DFT results

When gaseous WO2(OtBu)2⁺ (doublet, cation of: bis(tert-butoxo)dioxotungsten) is calculated with ωB97X-D3(BJ), the Hirshfeld charge on the W atom is 1.00 e, the least positive Hirshfeld charge on one lone O on the central W is -0.23 e, the most positive Hirshfeld charge on one lone O on the central W is -0.10 e, the Hirshfeld charge on each tert-butoxo ligand is 0.16 e, the Hirshfeld spin population on the W atom is -0.04 and the lowest Hirshfeld spin population on one lone O on the central W is 0.15.